Simulation summary

Within r2SCAN+rVV10, a free-standing (011) film of 8 cation layers cut from polar orthorhombic (Pca21) HfO2 (polar axis c, with 2 H2O taken up on each face and 1 × (H⁺ taken off on the positive face and H⁺ added on the negative face) per 37 Å² cell) (remark: not checked against measurements) is found to have an average bond length of H$_2$O coordinated to 1 cation on the negatively polarized surface of 2.29 angstrom and a mean q$_{Bader}$ of H$_2$O bound to 1 cation (P− surface) of 0.03 e.

Within r2SCAN+rVV10, a free-standing (111) film of 5 cation layers cut from monoclinic (P21/c) Hf0.5Zr0.5O2 (Hf and Zr in alternate planes, with 4 HF taken up on each face per 49 Å² cell) (remark: not checked against measurements; sensitive to the arrangement of H) is found to have an average bond length of 1-fold cation-coordinated H$_2$O at the termination with the lower vacuum level of 2.25 angstrom and an average partial charge (Bader) on H$_2$O attached to 1 cation on the face where the vacuum level is lower of 0.06 e.

Within r2SCAN+rVV10, an unsupported (011) nanosheet comprising 8 cationic layers of orthorhombic Pca21-ZrO$_2$ (polar c axis, 38 Å² surface cell with 3 H$_2$O adsorbed per face and 1 H⁺ moved from the P+ face to the P− face) (remark: not checked against measurements) is found to have a d$_{avg}$(H$_2$O–cation) for 1-coordinate H$_2$O at the positive polar surface of 2.20 angstrom and an average Bader charge of H$_2$O coordinated to 1 cation on the positively polarized surface of 0.00 e.